Computed values

amorphous In-Ga oxide (In:Ga = 3:1), Ga atom (with a share of the trapped electrons; neighbours O at 1.85, 1.88 and 1.95 Å; nearest metal In at 2.96 Å; 3.04 Å from the defect) at interstitial H (charge -1; as a hydroxyl; nearest metals Ga at 2.3 Å, In at 2.6 Å, In at 2.8 Å, Ga at 3.0 Å and In at 3.3 Å)
functional: r2SCAN
remark: a learned potential made the glass; the structure isn't a minimum in HSE06; it may ionize in a larger cell; metals trap two of the electrons, and in HSE06 such forms are almost never as stable as charge +1; includes a lasting rearrangement of the glass
defect-induced increase in the s-electron population of the atom's sphere: 0.16

Os-Al compound OsAl (Pm-3m), Pt at the Os position
functional: RPBE on r2SCAN geometries
remark: not checked against measurements
solution energy of Pt relative to bulk Pt and bulk Os: -1.55 eV

amorphous In-Ga-O with In:Ga = 2:1, In atom (bonded to 6 O; 3.90 Å from the defect) at an O vacancy (charge +2; the missing O was bonded to 3 Ga; nearest metals Ga at 2.2 Å, Ga at 2.5 Å, Ga at 2.6 Å, Ga at 2.8 Å and Ga at 3.1 Å)
functional: LAK on r2SCAN geometries
remark: such values missed their lab check, which had only other elements; a learned potential made the glass; the structure isn't a minimum in HSE06; the sign means little, as η is near 1
¹¹⁵In quadrupolar coupling constant C_Q: -183 MHz

CH3C(CH2)OH on the Al/Cu-terminated η2-CuAl(001) surface, with a the longest and b the shortest cell axis
functional: detailed balance with unit sticking on rev-vdW-DF2
remark: this method missed its lab check on binding energies
log10 of the desorption rate constant in s⁻¹ at 200 °C: 0.3
log10 of the desorption rate constant in s⁻¹ at 300 °C: 3.4
log10 of the desorption rate constant in s⁻¹ at 400 °C: 5.6

Ta-Al compound TaAl3 (I4/mmm), (110) face, D022 structure, 16.3 Å slab, relaxed in the 1×1 cell, cut between atomic planes 1.36 Å apart, with Al outermost on one side and Ta and Al on the other, on the side cut with Ta and Al outermost, for the outermost Al atom
functional: r2SCAN
atomic displacement along the outward surface normal from the bulk-truncated position: 0.09 Å
in-plane displacement from the bulk position: 0.00 Å
QTAIM atomic charge: 0.38 e
shortest Al-Ta interatomic distance: 2.72 Å

W (bcc) sigma-5 (210)[001] symmetric tilt boundary containing Ru, substituting on the most open W site, one solute atom per 0.90 nm²
functional: r2SCAN
remark: this method missed its lab check
solute binding energy relative to a substitutional site in bulk W, negative if bound: -0.63 eV

P-4m2 phase of Si3Ge with antimony substituted for 1.04% of its silicon atoms (3.8×10²⁰ dopants per cm³), ordered alloy, periodic array of neutral dopants, site beside 2 Si and 2 Ge, at the undoped r2SCAN lattice, site symmetry mm2, no spin-orbit coupling
functional: TASK on r2SCAN geometries
remark: not checked against measurements; another form is close in energy, and other methods may prefer it
host-core-aligned shift of the valence band maximum (VBM) with doping: -0.022 eV
spectral weight retained by the valence band edge: 100 %
proportion of the VBM wavefunction residing on Sb: 1.3 %
CBM shift upon doping, with host-core alignment: -0.052 eV
conduction-band-edge spectral weight after doping: 100 %
Sb character at the bottom of the conduction band: 1.9 %

Sb substituting for Bi in free-standing monolayer BiOCl
functional: dielectric-dependent range-separated hybrid r2SCAN
remark: a charge is only barely stable
stable defect charge q (E_F = midgap): 0.00 e
upper limit of the stable charge-state range: 2 e
most negative thermodynamically stable charge: -2 e

amorphous In-Zn oxide (In:Zn = 5:1), O atom (of a hydroxyl; neighbours In at 2.23 Å (which has 5 O), In at 2.23 Å (5 O), In at 2.27 Å (6 O); H at 0.988 Å; 0.99 Å from the defect) at interstitial H (charge +1; as a hydroxyl; nearest metals In at 2.6 Å, In at 2.8 Å, In at 2.9 Å, In at 2.9 Å and In at 3.1 Å)
functional: LAK with a full core hole on r2SCAN geometries
remark: such values missed their lab check; a learned potential made the glass
O K-edge XANES onset shift (same atom, with defect minus without): 2.43 eV
ΔE_centroid (O K-edge XAS, relative to the same atom without the defect): 1.03 eV

wurtzite ZnO (P6_3mc), complex formed by N at the O position and Cu at the Zn position, charge +3, spin 1/2, about Cs symmetry, nucleus: O with 1 Cu at 1.81 Å and 3 Zn at 1.96 to 2.02 Å, 2.84 Å from the atom with the most spin, mean of 2 alike
functional: PBEsol on HSE06 geometries
remark: may be spin-contaminated
a_iso(¹⁷O): -6.63 MHz
A_dip(¹⁷O) (A∥ = A_iso + 2A_dip): 1.42 MHz
C_Q(¹⁷O): -1.93 MHz
Voronoi atomic spin population ρ: -0.008 electrons

NH/TiN(111) (1 ML, bulk-continuation N sites), surface N atom (bonded to H, and to C of the adsorbate; accepting 2 H bonds from N; 2.0 Å above the adsorbate-free surface's top heavy atom) beside reacted CO2 (turned into CHNO2 (with NH from the slab, on Ti)), coverage 1.08 per nm²
functional: r2SCAN on r2SCAN+rVV10 geometries
remark: an idealized termination; other products may be lower
ground-state QTAIM charge of N: -1.36 e

amorphous InGaZnO4 with a low mass density of 4.75 g cm⁻³, O atom (neighbours Ga at 1.84 Å (which has 3 O), Ga at 1.88 Å (4 O), Zn at 2.17 Å (5 O); 2.23 Å from the defect) at an O vacancy with one H 3.6 Å away (charge 0; as H on metal; the missing O was bonded to 1 In, 2 Ga and 1 Zn; the metals nearest to the vacant site are Ga at 1.8 Å, Zn at 2.7 Å, Ga at 3.0 Å, Ga at 3.4 Å and Ga at 3.7 Å)
functional: HSE06 on r2SCAN geometries
remark: a learned potential made the glass; this form is never the stable one in HSE06
s-projected atomic spin population (PAW sphere): 0.011 electrons
p-orbital spin population in the atom's PAW sphere: 0.082 electrons